Simulation summary

- RuNi3Ag3Al (R3m): optPBE-vdW (remark: doubtful: it includes the strain energy of another functional's geometry) formation enthalpy 0.20 eV/atom
- GeSeTe, sheet: rev-vdW-DF2 electron work function 5.23 eV